the reaction Al(CH3CH(CH2)CH3)3Cl* → Al(CH3CH(CH2)CH3)2Cl* + CH3CH(CH2)CH3* on Al-terminated γ-TiAl(110)
functional: rev-vdW-DF2
remark: this method puts whole depositions too far uphill
reaction energy (each species adsorbed separately): -0.31 eV

BP (F-43m), 90° Shockley partial, Burgers vector 1/6⟨112⟩, line along ⟨110⟩, glide plane (111), core structure: glide set, with the single-period reconstruction, dipole array with cores 16 Å apart
functional: HSE06 on r2SCAN geometries
remark: the same calculation in r2SCAN missed its lab check; the cell has little or no gap, so it may not be converged; an electronic state is unsure
core energy above that of the lowest structure in r2SCAN (mean of the B and P cores): 0.127 eV/Å

gas-phase reaction GaF2(OH) → GaF2 + OH
functional: a collision-limit estimate on PBE0-D3(BJ)
remark: not checked against measurements
log10 of an upper bound on the high-pressure rate constant in s⁻¹ (200 °C): -26.3
log10 of an upper bound on the high-pressure rate constant in s⁻¹ (300 °C): -18.6
log10 of an upper bound on the high-pressure rate constant in s⁻¹ (400 °C): -13.2

dissociative attachment process e + GeCl₂(OH) → Cl + GeCl(OH)⁻ in the gas phase
functional: r2SCAN-D4//ωB97X-D3(BJ)
remark: not checked against measurements
thermochemical threshold energy at 0 K: 1.17 eV

rutile phase of TiO₂, (001) film, in-plane lattice parameters shifted 50% of the way to those of RhO₂, space group P42/mnm, axes a ≤ b as in the ideal rutile cell
functional: PBEsol on r2SCAN+rVV10 geometries
remark: this method missed its lab check
optical permittivity along a: 7.53
optical permittivity along b: 7.53
optical permittivity along c: 8.76

β-Si₃N₄, P_Si, charge +1, Cs symmetry, atom: the defect's P, with 4 N as neighbours
functional: HSE06 at r2SCAN's lattice
single-atom (Einstein) wavenumber (stiffest axis, with all other atoms held): 649 cm-1

gas-phase DI channel e⁻ + RuCl(NH₂) → 2e⁻ + Ru(NH₂)⁺ + Cl
functional: ωB97M-V//ωB97X-D3(BJ)
remark: not checked against measurements
thermochemical threshold energy at 0 K: 11.34 eV

AlSb (F4̄3m, no. 216), Si_Sb, -1 charge state, excluding phonon scattering by free carriers
functional: HSE06 (partly with r2SCAN force constants) + T-matrix and Boltzmann transport
remark: the same calculation in r2SCAN missed its lab check on dopants that give free carriers; the defect's scattering is probably a little low
threshold defect concentration (lowering the lattice thermal conductivity at 300 K by 10%): 4.7e+18 cm⁻³
threshold defect concentration (lowering the lattice thermal conductivity at 300 K by 50%): 1e+20 cm⁻³

GaAs (F4̄3m, no. 216), knocked-on arsenic atom, PKA coordinated by 4 Ga, 144-atom supercell, 0 K, recoil direction [0.32 -0.48 1], 26° from the direction to a bonded neighbor, impact parameter 1.1 Å with the Ga atom 2.2 Å ahead, single trajectory, PKA energy 17.2 eV
functional: r2SCAN molecular dynamics
number of vacant As sites left: 0.00
number of vacant Ga sites left: 1
number of atoms left out of place (interstitial, shifted or on another element's site): 1
number of atoms that took a like atom's site: 0.00
final distance of the struck atom from its site: 0.2 Å

uncovered, distorted (100) face of TaN in its cubic phase, F atom (bonded to Ta of the surface; one of 2 alike) of reacted CF4 (split into CF2 (on Ta) and 2 × F (on Ta)), coverage = 0.65/nm2
functional: r2SCAN+rVV10
remark: the thin slab distorts; the surface is metastable, as it has a lower form; other products may be lower
bond length F-Ta (to the surface): 1.91 Å
height above the adsorbate-free surface's top heavy atom: 1.4 Å

Mo(NMe2)4 adsorbed on hydroxylated anatase TiO2(001), with 4.7 terminal OH per nm², non-dissociative adsorption, θ = 0.78 nm⁻²
functional: r2SCAN+rVV10
remark: the gap nearly closes, so it's sensitive to the cell and method; the real surface's reconstruction is left out
net Bader charge on the adsorbate: 0.40 e
vacuum level shift on adsorption: -1.61 eV

amorphous InGaZnO4 of low density (5.24 g/cm³), Zn atom (bonded to 4 O and 1 H; to 4 O without the defect; 1.76 Å from the defect) at an O vacancy holding two H (charge 0; as two H on metals; the missing O was bonded to 2 In and 2 Zn; nearest metals In at 1.9 Å, In at 2.2 Å, Zn at 2.3 Å, Zn at 2.3 Å and Ga at 3.4 Å)
functional: LAK on r2SCAN geometries
remark: such values missed their lab check; a learned potential made the glass
quadrupole coupling C_Q of ⁶⁷Zn: 29.0 MHz

alpha-quartz SiO₂, nearest-neighbor C_Si–Sn_Si pair, charge +1, spin 1/2, about C1 symmetry, nucleus: O with 2 Si at 1.60 to 1.62 Å, 2.56 Å from the atom with the most spin
functional: HSE06 hybrid DFT
isotropic ¹⁷O hyperfine coupling a: -2.25 MHz
axial ¹⁷O hyperfine coupling b (A∥ = a + 2b): -10.0 MHz
quadrupole coupling eQVzz/h of ¹⁷O: -5.25 MHz
field-gradient asymmetry η: 0.47
net spin on the atom (in its Voronoi cell): 0.052 electrons
net s spin on the atom (in its PAW sphere): 0.001 electrons

indium gallium oxide (amorphous, 1 In per 2 Ga), O atom (neighbours Ga at 1.85 Å (which has 3 O), In at 2.11 Å (6 O), Ga at 2.14 Å (6 O), In at 2.27 Å (6 O); 3.99 Å from the defect) at an O vacancy holding one H (charge 0; as H on metal; the missing O was bonded to 1 In and 2 Ga; nearest metals Ga at 1.6 Å, Ga at 1.7 Å, In at 2.9 Å, Ga at 3.1 Å and Ga at 3.2 Å)
functional: LAK on r2SCAN geometries
remark: a learned potential made the glass; this form is never the stable one in HSE06
net s spin on the atom (in its PAW sphere): 0.004 electrons
net p spin on the atom (in its PAW sphere): 0.058 electrons

C at the (21-31) twin boundary in hcp Ru, 1.07 solute atoms per nm²
functional: RPBE
remark: the same calculation in r2SCAN missed its lab check
segregation energy from its most stable site in bulk Ru (negative if bound) (most stable site): -1.27 eV

wurtzite GaN with Lu on 33.3% of the cation sites, (0001) film at +3% biaxial strain, one quasi-random Ga32Lu16N48 cell
functional: DFT-LDA
remark: not checked against measurements
lattice constant a: 3.427 Å
lattice constant c: 5.037 Å

amorphous gallium zinc oxide (2:1 Ga:Zn) with one O replaced by N, site: O, original bonds: O–Ga 1.84 Å, O–Ga 1.88 Å, O–Zn 1.96 Å
functional: r2SCAN meta-GGA
remark: a learned potential made the glass; not checked against measurements, and a related check on crystals missed; one site in one model
transition level above valence band (+1/-1): 0.25 eV

wurtzite AlN (P63mc), N on Al's site, charge -3, spin 1/2, about C1 symmetry, nucleus: Al with 4 N at 1.81 to 1.90 Å, 2.89 Å from the atom with the most spin
functional: HSE06 hybrid DFT
net spin on the atom (in its Voronoi cell): 0.017 electrons
net s spin on the atom (in its PAW sphere): -0.002 electrons
net d spin on the atom (in its PAW sphere): 0.007 electrons

180° domain boundary on (213̄0) in wurtzite ZnO, stepped IDB* (a kink each 2½ cells), propagating through movement of those kinks, under +3% c-plane biaxial strain
functional: r2SCAN+rVV10
mean bond length of Zn (inside a domain): 1.988 Å
mean bond length of Zn (at the wall): 1.991 Å
mean bond length of Zn (at the moving wall's transition state): 1.998 Å

CHNCH* on Ir(111)
functional: rev-vdW-DF2
remark: this method missed its lab check
formation energy (against CH4(g), NH3(g) and H2(g)): 2.86 eV

clean TiN(100), reaction [CH3O]* + Hf(NMe2)4 → NMe2* + [CH3O]Hf(NMe2)3 (Hf(NMe2)4 = tetrakis(dimethylamido)hafnium) at a full inhibitor layer of trimethoxy(propyl)silane (bound by Si(nPr)(OMe)3 → SiC5H13O2* + CH3O*; 1.7 per nm²), lateral cell area: 1.78 nm²
functional: rev-vdW-DF2//r2SCAN+rVV10
remark: not checked against measurements; an unconfirmed saddle; its electronic state is in doubt
activation barrier (from the adsorbed state): 1.23 eV

Zn_3/α-Al₂O₃(0001) (clean surface), unreacted on the surface
functional: rev-vdW-DF2
remark: the same calculation in r2SCAN+rVV10 missed its lab check; the flat form isn't level
energy of the heaped or upright form less the flat-lying form: 0.15 eV

interstitial N at the coincidence interface of Si-terminated NiSi2(111) with Si-terminated 3C-SiC(111), one solute atom per 1.13 nm², matched at 9:13 surface cells, rotated by 13.9°, SiC strained by 2.9% and 2.9%
functional: r2SCAN meta-GGA
remark: not checked against measurements; an idealized interface, with no sites tried inside the SiC; the conductor would break within itself first; includes a transfer of charge that parted faces wouldn't have
free-surface segregation energy from an interstitial site in bulk NiSi2 (negative if bound) (solute on the SiC fracture surface): -2.53 eV

gas-phase reaction GaF2 → GaF + F
functional: a collision-limit estimate on ωB97M(2)//PBE0-D3(BJ)
remark: not checked against measurements
log10 of an upper bound on the high-pressure rate constant in s⁻¹ (200 °C): -15.3
log10 of an upper bound on the high-pressure rate constant in s⁻¹ (300 °C): -9.9
log10 of an upper bound on the high-pressure rate constant in s⁻¹ (400 °C): -6.1